Simulation summary

rhombohedral TlBO3 (space group R-3c, no. 167) | mBJ | hole mass (harmonic mean over directions) 1.528 m_e
hexagonal Ru5Rh (11-20) (space group P-6m2, no. 187), film thickness 8.1 Å | optB88-vdW (remark: doubtful: it includes the strain energy of another functional's geometry) | surface energy 3.48 J/m²
rhombohedral ordered Sr0.5Ca0.5Sn3 (10-11) (space group R-3m, no. 166), film thickness 11.5 Å | DFT (PBEsol) | density of states within about 0.2 eV of the Fermi level 0.398 states/eV per atom
SrCaAu2Ga2 (space group P-3m1), (11-20) surface, 6.8 Å film | r2SCAN+SOC (remark: doubtful: it includes the strain energy of another functional's geometry) | surface energy 1.04 J/m²
YTi2Al4 (space group I4/mmm), (100) surface, 6.8 Å film | DFT (PBEsol) | density of states within about 0.2 eV of the Fermi level 1.188 states/eV per atom
tetragonal YSc2Al (space group P4/mmm, no. 123) | WC | density of states within about 0.4 eV of the Fermi level 1.228 states/eV per atom
cubic BaSrSi (space group F-43m, no. 216), neutral silicon vacancy, vs. pure elements, 24 atoms/cell | N12 (remark: doubtful: it includes the strain energy of another functional's geometry) | formation energy 0.11 eV
Sr4Zn2SbP3 (space group Cm) | BEEF-vdW (remark: doubtful: it includes the strain energy of another functional's geometry) | formation energy -0.91 eV per atom
trigonal Cr2InCl6 (space group P-31m, no. 162) | r2SCAN+rVV10 | calculated band gap 0.00 eV
orthorhombic LaOs2B2 (space group Fddd, no. 70), phosphorus substituting for boron, 1 out of 12 | SCAN+rVV10 | density of states within about 0.4 eV of the Fermi level 0.344 states/eV per atom
hexagonal Zr6FeGa2 (space group P-62m, no. 189) | OFR2 | density of states within about 0.4 eV of the Fermi level 1.084 states/eV per atom
rhombohedral Sc4PdZnGa2 (space group R-3m, no. 166) | r2SCAN+D3(BJ)-ATM | volume 18.2 Å³ per atom